When triclinic La2NI3 (P-1) is calculated with vdW-DF-cx, the calculated density is 5.53 g/cm3.